compound; space group; theory; result
BiNdCa2O6; No. 146; DFT-r2SCAN; E_form -2.59 eV atom⁻¹
Al2Ni5Sc; No. 139; DFT-r2SCAN; "avg. Bader vol. (Sc) 9.6 Å3; avg. Bader vol. (Ni) 15.4 Å3; avg. Bader vol. (Al) 5.3 Å3"
ordered VRuSb0.5As0.5; No. 6; DFT-r2SCAN; "V 3d electron count per atom (filled states) 3.8; normalized first moment of the occupied V 3d projected density of states about the VBM -1.63 eV; Ru 4d electron count per atom (filled states) 7.5; normalized first moment of the occupied Ru 4d projected density of states about the VBM -2.69 eV; Sb 5s electron count per atom (filled states) 1.5; normalized first moment of the occupied Sb 5s projected density of states about the VBM -10.28 eV"
NbF4; No. 139; r²SCAN+rVV10; cell volume per atom 13.1 Å³/atom